Simulation summary

With SevenNet-0+D3(BJ) (machine-learned potential), we obtain for Cd3In2GeO8 (space group Cm, no. 8) a lowest Γ-point phonon frequency excluding acoustic modes (imaginary reported as negative) of 42.10 cm^-1.
With SevenNet-l3i5 (machine-learned potential), we obtain for Ba2Zr2SSe5 (space group Amm2) a lowest Γ-point phonon frequency excluding acoustic modes (imaginary reported as negative) of -43.12 cm^-1.
With PET-OMAD-S+D3(BJ) (machine-learned potential), we obtain for chalcopyrite CdSiAs2 a lowest Γ-point phonon frequency excluding acoustic modes (imaginary reported as negative) of 38.74 cm^-1.
Calculations on intermetallic TiW (space group P21/m, no. 11) with EAM (force field) yield a lowest Γ-point phonon frequency excluding acoustic modes (imaginary reported as negative) of 98.24 cm^-1.
Calculations on CaZn2S2Te (space group Imm2) with GGA-PBE yield a lowest Γ-point phonon frequency excluding acoustic modes (imaginary reported as negative) of 35.74 cm^-1.
Calculations on NbTi3O8 (space group C222) with SevenNet-l3i5 (machine-learned potential) yield a lowest Γ-point phonon frequency excluding acoustic modes (imaginary reported as negative) of 88.60 cm^-1.
Calculations on PbHgSeTe (space group R3m, no. 160) with r²SCAN (remark: doubtful: this method may have relaxed the cell to another structure than the given one) yield a lowest Γ-point phonon frequency excluding acoustic modes (imaginary reported as negative) of 32.25 cm^-1.
With vdW-DF-cx, we obtain for intermetallic LuCu2Li (space group Fm-3m, no. 225) a lowest Γ-point phonon frequency excluding acoustic modes (imaginary reported as negative) of 107.3 cm^-1.
Calculations on Ag2BrI (space group R3m, no. 160) with GFN1-xTB (tight binding) yield a lowest Γ-point phonon frequency excluding acoustic modes (imaginary reported as negative) of 28.52 cm^-1.
With GGA-PBE, we obtain for potassium indium sulfide (KInS2) (space group R-3m, no. 166) (on the lattice of KLuS2) a lowest Γ-point phonon frequency excluding acoustic modes (imaginary reported as negative) of 87.07 cm^-1, an average high-frequency dielectric constant of 5.535 and a direction-averaged n(0) of 2.353.
Calculations on aluminum magnesium zinc sulfide (Al4MgZnS8) (space group F-43m, no. 216) with MACE-MPA-0 (machine-learned potential) yield a lowest Γ-point phonon frequency excluding acoustic modes (imaginary reported as negative) of 121.3 cm^-1.
With GGA-PBEsol, we obtain for marcasite-type RuSb2 a lowest Γ-point phonon frequency excluding acoustic modes (imaginary reported as negative) of 88.60 cm^-1.
Calculations on copper zinc gallium antimonide (CuZnGaSb2) (space group Pmmm, no. 47) with PET-MAD-S 1.6 (machine-learned potential) yield a lowest Γ-point phonon frequency excluding acoustic modes (imaginary reported as negative) of -35.05 cm^-1.
With MACE-MPA-0 (machine-learned potential), we obtain for In6P5As (space group Cm, no. 8) a lowest Γ-point phonon frequency excluding acoustic modes (imaginary reported as negative) of 40.88 cm^-1.
Calculations on GaAlAsSb (space group P3m1) (+0.8% uniaxial strain along [0001]) with LDA yield a lowest Γ-point phonon frequency excluding acoustic modes (imaginary reported as negative) of 52.38 cm^-1.
With MACE-MPA-0 (machine-learned potential), we obtain for hafnium zirconium tantalum silicide (HfZr2Ta5Si4) (space group Cmm2, no. 35) a lowest Γ-point phonon frequency excluding acoustic modes (imaginary reported as negative) of 62.35 cm^-1.